According to PBE0-D3(BJ)/SMD//B3LYP-D4 with 12 explicit outer waters, the aqueous half-reaction [AsO3(OH)]²⁻ + 2 H⁺ + 2 e⁻ ⇌ [AsO2(OH)]²⁻ + H2O (remark: the method's mean absolute error on like measurements is 0.19 V) has a standard electrode potential vs SHE of 0.12 V. At the PBE0-D3(BJ)/SMD//B3LYP-D4 with no outer waters and a literature proton hydration energy level, the aqueous half-reaction [Ru(CH3N5)(OH)(H2O)4]²⁺ + e⁻ ⇌ [Ru(CH2N5)(H2O)5]⁺ (ligand, in any protonation state: 5-aminotetrazolate) (remark: the same calculation in ωB97M-V/SMD missed its lab check; the method's mean absolute error on like measurements is 0.38 V) shows a standard electrode potential vs SHE of 0.24 V. According to ωB97M-V/SMD//B3LYP-D4 with 12 explicit outer waters, the aqueous half-reaction [Cu(C4H4O6)(H2O)3] + e⁻ ⇌ [Cu(C4H4O6)(H2O)2]⁻ + H2O (ligand, in any protonation state: L-tartrate) (remark: the method's mean absolute error on like measurements is 0.19 V) has a standard electrode potential vs SHE of -0.20 V. At the LC-ωPBE-D3(BJ)/SMD//B3LYP-D4 with no outer waters level, the aqueous half-reaction [Pd(OH)6]²⁻ + 2 H⁺ + 2 e⁻ ⇌ [Pd(OH)4]²⁻ + 2 H2O (remark: the same calculation in ωB97M-V/SMD missed its lab check; the method's mean absolute error on like measurements is 0.44 V) shows a standard electrode potential vs SHE of 1.47 V. At the ωB97M-V/C-PCM//B3LYP-D4 with no outer waters and a literature proton hydration energy level, the aqueous half-reaction [VOF2(HF)2(H2O)]⁺ + e⁻ ⇌ [VF4(H2O)2] (remark: the same calculation in ωB97M-V/SMD missed its lab check) shows a standard electrode potential vs SHE of 3.25 V. According to ωB97M-V/C-PCM//B3LYP-D4 with no outer waters and a literature proton hydration energy, the electrode reaction [AuCl(OH)(H2O)2]⁺ + 2 e⁻ = [AuCl(OH)]⁻ + 2 H2O in water (remark: the same calculation in ωB97M-V/SMD missed its lab check) has a standard electrode potential vs SHE of 1.68 V. At the PBE0-D3(BJ)/SMD//B3LYP-D4 with 12 explicit outer waters level, the aqueous half-reaction [Cu(C3H10N2)(H2O)3]²⁺ + e⁻ ⇌ [Cu(C3H10N2)(H2O)]⁺ + 2 H2O (ligand, in any protonation state: 1,3-diaminopropane) (remark: the method's mean absolute error on like measurements is 0.19 V) shows a standard electrode potential vs SHE of -0.12 V. At the LC-ωPBE-D3(BJ)/SMD//B3LYP-D4 with no outer waters level, the aqueous half-reaction [MoO4]²⁻ + 2 H2O + H⁺ + e⁻ ⇌ [MoO(OH)5]²⁻ (remark: the same calculation in ωB97M-V/SMD missed its lab check; the method's mean absolute error on like measurements is 0.44 V) shows a standard electrode potential vs SHE of -0.80 V.